Li2PdH3 in Pmma by DFT-r2SCAN → net magnetization 0.0 μB per atom
BaPd2P4 in I4/mmm by r2SCAN+rVV10 → net magnetization 0.0 μB per atom
Rb2Sr2W3O12 in R-3 by DFT-r2SCAN → net magnetization 0.0 μB per atom
triclinic ScIBr in No. 2 by r2SCAN+rVV10 → net magnetization 0.3 μB per atom
ZnGa2O4 in Imma by DFT-r2SCAN → net magnetization 0.0 μB per atom
hexagonal LuTaN2 in No. 194 by DFT-r2SCAN → net magnetization 0.0 μB per atom
tetragonal tungsten sulfide tetrachloride in No. 87 by r2SCAN+rVV10 → net magnetization 0.0 μB per atom
tetragonal ScCuSi in No. 129 by DFT-r2SCAN → net magnetization 0.0 μB per atom
tetragonal lithium tetraiodoindate in No. 82 by DFT (LDA) → net magnetization 0.0 μB per atom
hexagonal MoCo2P3 in No. 187 by DFT-r2SCAN → net magnetization 0.0 μB per atom
tetragonal Ti4MoTe4 in No. 87 by DFT-PBEsol → net magnetization 0.0 μB per atom
rhombohedral copper diselenide in No. 166 by DFT-r2SCAN → net magnetization 0.0 μB per atom